Simulation summary

formula; case; functional; remark; result
Ru(0001) with a quarter monolayer of atomic oxygen adsorbed at hcp hollows in a (2×2) arrangement; "C atom (bonded to H, 2 C and Ru; one of 7 alike) of intact adsorbed Ru(EtCp)2, areal coverage of 0.99 per square nanometer"; r²SCAN ΔSCF on r²SCAN+rVV10 geometries; not checked against measurements; initial-state part of the C 1s shift (relative to C bonded to H, 2 C and Ru in gaseous Ru(EtCp)2, a mean over 7 such atoms, after adding the adsorbate-free surface's work function) 1.39 eV
a single Mn adatom at an A step (with a square microfacet) of Ir(111); -; PBEsol; the same calculation in r2SCAN+rVV10 missed its lab check on metal adatoms; Ead at the lower side of the step edge (isolated-atom reference, negative = stable) -5.376 eV